First-principles data

tetragonal ScPd4ZnGa2 [P4/mmm] | DFT (PBEsol) | K0: 155 GPa
tetragonal GdY5Ag4Al2 [I4/mmm] | DFT (PBEsol) | K0: 72 GPa
tetragonal SrIrFeB2 [I-4m2] | MACE-MPA-0 (machine-learned potential) | K0: 88 GPa
TiCo4Au [F-43m] | MACE-MPA-0 (machine-learned potential) | K0: 203 GPa
rhombohedral V2In2N [R-3m] | PET-MAD-S 1.6 (machine-learned potential) | K0: 109 GPa
orthorhombic Ir2CoCuAl4 [C222] | DFT (PBEsol) | K0: 192 GPa
rhombohedral Li2TeI6 [R-3] | PET-OMat-S+D3(BJ) (machine-learned potential) | K0: 15 GPa
monoclinic Ti2Pt2S7Te [Cm] | DFT (PBEsol) | K0: 50 GPa